Compound, Functional, Remark, Migration barrier of the pair of substitutional Al and a vacancy on Ru sites (along [1-100]) [eV], Migration barrier of the pair of substitutional Al and a vacancy on Ru sites (along [11-2-2]) [eV], Migration barrier of the Al interstitial or interstitialcy (along [1-100]) [eV], Migration barrier of the Al interstitial or interstitialcy (along [11-2-2]) [eV]
Al diffusion along the (11-23)[1-100] symmetric tilt grain boundary in hcp Ru, RPBE, the same calculation in r2SCAN missed its lab check, 1.21, 1.35, 0.47, 1.00